Simulation summary

crystal & space group & theory & result \\
\hline
Ca$_{3}$Si$_{2}$P$_{4}$ & P2$_{1}$/c & r2SCAN & energy separation between the two highest valence bands 0.18 eV \\
LiPuO$_{2}$(AsO$_{4}$) & P$\bar{1}$ & r2SCAN & elastic constant C$_{44}$ 20.7 GPa; elastic constant C$_{55}$ 43.2 GPa; elastic constant C$_{66}$ 23.7 GPa; elastic constant C$_{14}$ 2.3 GPa; elastic constant C$_{15}$ -5.1 GPa; elastic constant C$_{16}$ -5.5 GPa \\